DFT results

Task: estimate the PBEsol result for monoclinic AlMo intermetallic in C2/m, monoclinic.
Answer: bulk modulus 181 GPa

Task: estimate the LDA result for trigonal sodium aluminum sulfide (NaAlS<sub>2</sub>) in P-3m1, trigonal.
Answer: bulk modulus 68 GPa

Task: estimate the HSE06 result for U2CoC2 in I4/mmm.
Answer: bulk modulus 205 GPa

Task: estimate the PBEsol result for hexagonal nickel hafnium germanide (Ni<sub>6</sub>HfGe<sub>4</sub>) in P-6m2, hexagonal.
Answer: bulk modulus 186 GPa

Q: What does r2SCAN+D3(BJ) give for trigonal tantalum tungsten vanadium sulfide (TaWV<sub>2</sub>S<sub>8</sub>) in P3m1, trigonal?
A: The bulk modulus is 54 GPa.

Q: What does SevenNet-l3i5 (machine-learned potential) give for trigonal lanthanum titanium niobium oxide (LaTiNbO<sub>6</sub>) in P-31c, trigonal?
A: The bulk modulus is 132 GPa.

Q: What does PET-OMat-S (machine-learned potential) give for orthorhombic scandium lithium silicide (Sc<sub>3</sub>Li<sub>4</sub>Si<sub>4</sub>) in Immm, orthorhombic?
A: The bulk modulus is 72 GPa.

Q: What does PBEsol give for Mg2SbAs3 in Cmc21?
A: The bulk modulus is 47 GPa.

Q: What does SevenNet-0 (machine-learned potential) give for monoclinic hafnium titanium tin oxide (HfTi<sub>5</sub>Sn<sub>2</sub>O) in Cm, monoclinic?
A: The bulk modulus is 121 GPa.

Q: What does MACE-MPA-0 (machine-learned potential) give for Co4IrNiAl2 in #65?
A: The bulk modulus is 178 GPa.

Q: What does EAM (force field) give for orthorhombic TaW<sub>7</sub> intermetallic in Immm, orthorhombic?
A: The bulk modulus is 292 GPa.

Task: estimate the PBEsol result for monoclinic Cs<sub>4</sub>MgCdPb<sub>2</sub> intermetallic in C2/m, monoclinic.
Answer: bulk modulus 11 GPa

Task: estimate the BEEF-vdW result for tetragonal silver silicide (Ag<sub>6</sub>Si) in P4/mmm, tetragonal.
Answer: bulk modulus 75 GPa

Task: estimate the PET-MAD-S 1.6 (machine-learned potential) result for Cs2PbCl5Br in I4mm.
Answer: bulk modulus 12 GPa

Q: What does MACE-MPA-0 (machine-learned potential) give for trigonal yttrium lutetium scandium oxide (YLuSc<sub>2</sub>O<sub>6</sub>) in P-3m1, trigonal?
A: The bulk modulus is 145 GPa.

Q: What does PET-MAD-S 1.6 (machine-learned potential) give for monoclinic K<sub>2</sub>N<sub>2</sub>F in C2/m, monoclinic?
A: The bulk modulus is 26 GPa.

Task: estimate the LDA result for orthorhombic rubidium magnesium cadmium phosphide (RbMg<sub>3</sub>CdP<sub>3</sub>) in Pmm2, orthorhombic.
Answer: bulk modulus 38 GPa

Q: What does HSE06 give for tetragonal Co<sub>4</sub>ZnIn<sub>3</sub> intermetallic in P4/mmm, tetragonal?
A: The bulk modulus is 157 GPa.

Task: estimate the PBEsol result for Fe2NiPd in P4/nmm.
Answer: bulk modulus 204 GPa

Task: estimate the SevenNet-l3i5 (machine-learned potential) result for cubic MgZrNi<sub>4</sub> intermetallic in F-43m, cubic.
Answer: bulk modulus 169 GPa

Q: What does MACE-MPA-0 (machine-learned potential) give for hexagonal Ta<sub>3</sub>Co<sub>2</sub>Cu<sub>3</sub> intermetallic in P-62m, hexagonal?
A: The bulk modulus is 165 GPa.

Task: estimate the PET-MAD-S 1.6 (machine-learned potential) result for cubic barium strontium silver phosphide (BaSrAgP) in F-43m, cubic.
Answer: bulk modulus 39 GPa

Task: estimate the MACE-MPA-0 (machine-learned potential) result for tetragonal Mg<sub>3</sub>AuIn<sub>2</sub> intermetallic in P4/mmm, tetragonal.
Answer: bulk modulus 43 GPa

Q: What does PBEsol give for trigonal indium nickel gallium fluoride (InNiGaF<sub>6</sub>) in P312, trigonal?
A: The bulk modulus is 42 GPa.